compound & space group & system & functional & remark & result \\
\hline
LiTi2C & R3m & - & r2SCAN meta-GGA & without LO-TO splitting & highest optical phonon frequency at Γ 642 cm^-1 \\
MgTaCu2 & Pmmm & - & r2SCAN meta-GGA & - & atomic volume 14.9 A^3/atom \\
In4PAsSb2 & Pmm2 & under 6 GPa & HSE06 hybrid DFT & - & atomic volume 28.2 A^3/atom \\
Zr2TaNbO8F2 & P2 & (001)-plane biaxial strain: +2.25%, cell clamped out of plane & PET-OMAD-S (machine-learned potential) & without LO-TO splitting & highest optical phonon frequency at Γ 851 cm^-1 \\